beta-manganese pyrovanadate(1 1 0), 10.2 Å thick by r2SCAN -> IP 6.00 eV; vs experiment: Mn2V2O7 (phase not stated): ionisation energy 5.5 eV (film, n-type, undoped, UPS)
HfZr2GeO8 (space group P2/m) by PBEsol -> ε$_{∞}$ (isotropic average) 4.945, mean long-wavelength refractive index 2.224
WSSe (space group P-3m1, #164), two-dimensional structure, 2-layer by LDA (remark: doubtful) -> conduction band minimum below the vacuum level 3.62 eV
scheelite-type zirconium germanate(0 0 1), 5.3 Å thick by HSE06@PBE -> conduction band minimum below the vacuum level 3.10 eV